DFT results

According to AM05+SOC, Li2UN2 (P-3m1) has a density of states within about 0.4 eV of the Fermi energy of 0.842 states/eV per atom, a maximum spin magnetic moment on a single atom of 1.050 μB and a maximum absolute local orbital moment of 1.344 μB. At the GGA-PBEsol level, a neutral Zn-on-Ca antisite (9-fold site) in Ca3Ni2Zn2Sb4 (P-3m1) (33-atom cell) shows a density of states within about 0.4 eV of the Fermi energy of 0.471 states/eV per atom. At the HISS level, Nb substituting for W (next to 6 Mo and 2 W) in W5Mo7 (C2/m) (1 in 15) (remark: doubtful) shows a density of states within about 0.4 eV of the Fermi energy of 0.347 states/eV per atom. At the GGA-PBEsol level, a Nb substitutional on vanadium (Nb_V) in TiV2Co9 intermetallic (#123) (substituted fraction x = 1/8) shows a density of states within about 0.4 eV of the Fermi energy of 1.136 states/eV per atom.